Computed values

## Cu4SrP2 [No. 166]
DFT-r2SCAN results
Drude plasma energy ħΩ_p: 2.87 eV
RMS Fermi velocity: 4.56 ×10⁵ m/s
resistivity–mean free path product (ρλ): 29.5 ×10⁻¹⁶ Ω m²
lowest plasma frequency ωp: 2.59 eV
maximum plasma energy ħω_p: 3.00 eV
ρλ product along the best axis: 26.3 ×10⁻¹⁶ Ω m²

## Mn2OsC6N6 [No. 162]
DFT-r2SCAN results
number of 2p electrons per nitrogen atom in filled states: 3.9
centre of gravity of the occupied N 2p states with respect to the top of the valence band: -4.43 eV

## Rb2LiNp3O12 [R-3m]
r²SCAN shifted to the HSE06 gap with spin–orbit coupling results
calculated absorption edge offset above Eg: 0.19 eV
optical absorption edge at 10 μm⁻¹ (direct transitions only): 3.21 eV
α_direct at λ = 589 nm: 0.00 per μm
theoretical maximum power conversion efficiency of a 0.5 μm thick solar cell from direct absorption: 10.9 %

## BiAu14Ca3 [No. 156]
DFT-r2SCAN results
calculated energy gap including spin-orbit interaction: 0.00 eV

## TlLi2PSe4 [No. 121]
r²SCAN+rVV10 results
incompressibility: 30 GPa

## Li2CsICl2 [No. 11]
r²SCAN+rVV10 results
average net Bader charge per Cs atom: 0.87 e
average net Bader charge per Li atom: 0.89 e
average net Bader charge per I atom: -0.86 e
average net Bader charge per Cl atom: -0.89 e

## Mn3FeP4O16 [No. 8]
r²SCAN+U results
volume per atom: 11.5 Å³/atom

## Ba4Sr5 [I4/mmm]
DFT-r2SCAN results
number of 5p electrons per barium atom in filled states: 6.0
EF-referenced center of mass of the occupied Ba 5p partial DOS: -14.70 eV

## Ti6Fe5Ru [Immm]
DFT-r2SCAN results
incompressibility: 209 GPa

## Ag5KF6 [No. 12]
DFT-r2SCAN results
calculated band gap Eg: 0.71 eV

## Zn2Co3La [No. 191]
DFT-r2SCAN results
unscreened Drude ħω_p: 4.44 eV
lowest bare plasma energy over all polarisations: 3.58 eV
energy of the lowest plasmon mode: 13.38 eV
plasmonic quality factor −ε1/ε2 at 633 nm: 0.01
total solar absorptance of an opaque surface: 41 %
daylight transmission at 10 nm thickness: 26 %

## GaCu6PtBa2 [No. 166]
DFT-r2SCAN results
imaginary dielectric function ε2 (interband only) at 0.5 eV: 42
imaginary dielectric function ε2 (interband only) at 0.75 eV: 42
imaginary dielectric function ε2 (interband only) at 1 eV: 32
imaginary dielectric function ε2 (interband only) at 1.25 eV: 21
imaginary dielectric function ε2 (interband only) at 1.5 eV: 25
imaginary dielectric function ε2 (interband only) at 2 eV: 15

## Ru8Ca3SrBa12O36 [No. 164]
DFT-r2SCAN results
mass density: 6.00 g/cm³

## Rb3As2Br9 [No. 164]
r²SCAN+rVV10 results
Vzz at the As nucleus: -2.82 ×10²¹ V/m²
As-site field-gradient asymmetry parameter: 0.00
magnitude of the As quadrupole coupling constant: 21.2 MHz
highest As NQR frequency: 10.6 MHz

## WScSr2O6 [No. 2]
r²SCAN+U results
hole effective mass at 14° from the normal to the ab plane: 3.4 m_e
effective mass of holes at an angle of 14° to [1−10]: 4.2 m_e

## Rb2Cu2Si8O19 [P21/m]
DFT-r2SCAN results
ΔEf: -2.65 eV/atom